First-principles data

first transition state in the aqueous cleavage of the Ge-O bond of Ge(OH)2F-OSiH3 (a cluster model of SiGe's oxide) by HCl, 3 further explicit waters, etchant at 1 mol/L, its parts already together, associative path; at this point: Ge-Cl forms / B3LYP-D4/C-PCM / Ge-O bond distance (bond to the leaving group) 1.741 Å / modulus of the imaginary frequency ω_i 61 cm-1 / length of the forming Ge–Cl bond 3.275 Å / attack angle relative to the bond to the leaving group 83 °